DFT results

r2SCAN+rVV10 run on α-cristobalite SiO2(101) surface with a single-silanol density of 4.9 nm⁻², reaction O-Mo(NtBu)2(NMe2)* + H → O-Mo(NtBu)2(NMeCH2)* + H2 (hydrogen abstraction by a radical; following O-H* + Mo(NtBu)2(NMe2)2 → O-Mo(NtBu)2(NMe2)* + HNMe2; the grafted Mo is bonded to one O of the surface), surface supercell of 1.63 nm² (remark: not checked against measurements) finished: ΔE_ads before reaction (negative if bound) = -0.06 eV, overall reaction energy, from separated reactants to separated products = -0.82 eV, reaction energy from separated reactants to adsorbed products, before desorption = -0.87 eV, desorption energy of the gas-phase product = 0.05 eV
LAK on r2SCAN geometries run on In-Ga-Zn oxide (amorphous, 5:1:3 metal atomic ratio), Zn atom (bonded to 5 O; 3.62 Å from the defect) at interstitial H (charge -1; as a hydroxyl; nearest metals In at 2.4 Å, In at 2.6 Å, In at 2.6 Å, Ga at 2.7 Å and In at 3.0 Å) (remark: such values missed their lab check; a learned potential made the glass; the structure isn't a minimum in HSE06; it may ionize in a larger cell; metals trap two of the electrons, and in HSE06 such forms are almost never as stable as charge +1) finished: ⁶⁷Zn quadrupolar coupling constant C_Q = 20.4 MHz
harmonic transition-state theory on optB88-vdW//rev-vdW-DF2 run on the reaction COOH* → CO2* + H* on Rh(211) (remark: the same calculation in rev-vdW-DF2 missed its lab check on barriers) finished: decadic logarithm of the forward rate coefficient in s⁻¹ at 200 °C = 5.8, decadic logarithm of the forward rate coefficient in s⁻¹ at 300 °C = 7.1, decadic logarithm of the forward rate coefficient in s⁻¹ at 400 °C = 8.1, log10 of the reverse rate constant in s⁻¹ at 300 °C, per site at unit coverages = 5.0
RPBE run on Y2Rh3Ge (R-3m) (remark: not checked against measurements) finished: square of the intraband plasma energy along the a axis = 10.8 eV², square of the intraband plasma energy along the c axis = 29.8 eV²